DFT results

stibnite Sb2S3 in Pnma, Re-on-Sb substitution, at the 4c position, 6 × S at ⟨d⟩ = 2.84 Å; r²SCAN+rVV10 (remark: this charge state isn't settled); r_min(Re–S), charge state q = -2 2.37 Å; distance of the Re atom from the lattice site, charge -2 0.11 Å; r_min(Re–S), charge state q = -3 2.35 Å; distance of the Re atom from the lattice site, charge -3 0.11 Å